Calculated properties

formula & case & theory & remark & result \\
\hline
H interstitial in low-density amorphous InGaZnO$_{4}$ (5.53 g/cm³) & mean over samples & DD-PBE0 & a learned potential made the glass; not checked against measurements & (+1/-1) CTL below the CBM (minimum-energy site for each charge, hydridic H only at -1) -0.28 eV \\
O vacancy with two H inside, in amorphous InGaZnO (cation ratio In:Ga:Zn = 4:1:1) & mean over sites & HSE06 & a learned potential made the glass; not checked against measurements; the RPA puts such levels lower in energy & (0/2+) thermodynamic transition level below the conduction band edge -0.92 eV; (+2/0) charge transition level below the conduction band minimum, after any downhill hop in each charge state -0.88 eV \\
an O vacancy in amorphous In-Ga-Zn oxide (In:Ga:Zn = 3:1:1) & 168-atom sample no. 7 & HSE06 (relaxed in HSE06) & a learned potential made the glass; not checked against measurements; the RPA puts such levels lower in energy & thermodynamic (+2/0) level measured downwards from the conduction band minimum, with the site optimized separately for each charge state -0.33 eV \\
O-site vacancy in the amorphous phase of In$_{2}$O$_{3}$ & 180-atom sample no. 1 & HSE06 (relaxed in HSE06) & a learned potential made the glass; not checked against measurements; the RPA puts such levels lower in energy & thermodynamic (+2/0) level measured downwards from the conduction band minimum, with the site optimized separately for each charge state -0.60 eV \\